Calculated properties

* Bi4Al3GaO12 (P-1), on the lattice of Y4Al3GaO12: DFT-PBEsol wavenumber of the lowest-lying optical phonon at the Brillouin zone centre (negative if imaginary) 71.32 cm^-1
* PbZnS2 (Pmn2_1), at 2 GPa: vdW-DF-cx calculated Eg 0.17 eV
* SiSO (I2_12_12_1): PBEsol0 calculated Eg 5.40 eV
* Ti3IrCo2 (P4/mmm): PET-OMat-S (machine-learned potential) C44 69.73 GPa, Poisson's ratio (Hill) 0.357, polycrystalline P-wave velocity 5.125 km s⁻¹, polycrystalline shear wave velocity 2.415 km s⁻¹, Debye temperature derived from elastic moduli 336.5 K